Simulation summary

1. fluorite-type PtSn2, (111) face, 3.7 Å film: WC γ_surf 0.8 J/m^2
2. MgCdZnO3 (P21/m, No. 11), (100) face, 5.5 Å film: BLYP work function 3.6 eV
3. InGaAlAs3 (Imm2, No. 44), (100) face, 8.2 Å film: PBE+rVV10L (remark: doubtful: it includes the strain energy of another functional's geometry) γ_surf 0.7 J/m^2
4. Ti2CdPb (I4/mmm, No. 139), neutral Pb vacancy defect (VPb), 32-atom cell, from the pure elements: DFT-r2SCAN (remark: doubtful: it includes the strain energy of another functional's geometry) energy of formation 2.0 eV
5. CoCu (P4/mmm, No. 123): DFT (LDA) atomic volume 10 Å³/atom
6. SnPtSSe3 (P3m1, No. 156), neutral Pt vacancy defect (VPt), 24-atom cell, from the pure elements: PET-OMAD-S (machine-learned potential) (remark: doubtful: it includes the strain energy of another functional's geometry) energy of formation 3.1 eV
7. KCaCO3F (P-6m2, No. 187), neutral K vacancy defect (VK), 28-atom cell: DFT-PBE average outward breathing displacement of the defect's nearest neighbours 0.133 angstrom, maximum host-atom displacement 0.253 angstrom
8. Bi2Sb2Se3Te3, Br substituting for Te (site 2 of 3) in a sheet, 1 in 6: DFT-PBEsol (remark: doubtful) work function 4.6 eV
9. h-MgO (P63/mmc), (11-20) surface, 8.8 Å film: r2SCAN+D3(BJ) IP 5.5 eV; vs measured: MgO (Fm-3m): ionisation energy = 9.1 eV (UPS)
10. TiSiC2 (P3m1, No. 156), (11-20) face, 8.1 Å film: DFT-PBE mean NN distance 1.885 angstrom, distance between the top and bottom atomic planes of the slab 6.796 angstrom, shortest interatomic distance d_min 1.795 angstrom
11. MgHf2O5 (Cmcm, No. 63), (001) face, 15.5 Å film: DFT (LDA) IP 5.6 eV
12. In2PAs (C222, No. 21), Si-on-As substitution (SiAs), under +1% of biaxial strain in the (110) plane ({100} on the underlying cubic axes), 1 in 8: DFT-PBE unit cell dimension a 5.984 angstrom, b 6.137 angstrom, cell parameter along the c axis 6.131 angstrom, mean distance between the dopant and its 4 nearest neighbours 2.597 angstrom, change in average atomic volume -0.266 %
13. Sr2HfSnO6 (I4/m, No. 87): DFT (LDA) (remark: doubtful) harmonic mean of the directional hole effective masses 2.563 mₑ
14. ScAlN2 (Pna21, No. 33), neutral N vacancy defect (VN) (site 1 of 2), 32-atom cell: r2SCAN+rVV10 net μ_spin per cell 1 Bohr magnetons, maximum local spin moment 0.120 Bohr magnetons
15. IGZO (R3m, No. 160), N-on-O substitution (NO) (next to 3 In and 1 Zn), 1 in 16: SevenNet-0 (machine-learned potential) substitution energy 4.3 eV
16. molybdenum diselenide, neutral Mo vacancy defect (VMo) in a sheet, under -1% of biaxial strain in its plane, 36-atom cell: DFT-PBEsol work function 5.0 eV
17. HfTiBN (R3m): DFT-PBE enthalpy of formation -1.2 eV per atom
18. Hf3CN2 (P-3m1, No. 164): DFT-r2SCAN density of states within about 0.4 eV of the Fermi energy 0.233 states/eV per atom
19. HgZnSSe (P3m1), (11-20) surface, 4.0 Å film: DFT-HSE06 EA 3.5 eV
20. BeCoNiGe (F-43m, No. 216): DFT-PBE (remark: doubtful: it includes the strain energy of another functional's geometry) enthalpy of formation -0.3 eV per atom
21. Cd2SSe (P4/mmm, No. 123), (110) face, 8.3 Å film: DFT-PBEsol (remark: doubtful) density of states within about 0.2 eV of the Fermi energy 0.114 states/eV per atom
22. InGaO3 (R-3, No. 148), (0001) face, 4.7 Å film: DFT-PBEsol EA 4.0 eV
23. Ga2Al2AsSb3 (R3m, No. 160), Cd-on-Al substitution (CdAl) (site 1 of 2), 1 in 8: DFT-PBEsol substitution energy 0.7 eV
24. In2Al3As5 (C2, No. 5), neutral In-on-As antisite defect (InAs) (site 3 of 3), 40-atom cell: DFT-PBE average outward breathing displacement of the defect's nearest neighbours 0.162 angstrom, maximum host-atom displacement 0.238 angstrom